First-principles data

Compound	System	Theory	Remark	Energy of adsorption, negative when adsorption is favorable [eV]
SnBr4 adsorbed on hydroxylated α-cristobalite SiO2(101) with 4.9 single Si–OH groups per nm²	coverage 0.61 × 10¹⁴ cm⁻², molecular state	HSE06-D3//r2SCAN+rVV10	the same calculation in r2SCAN+rVV10 missed its lab check	-0.70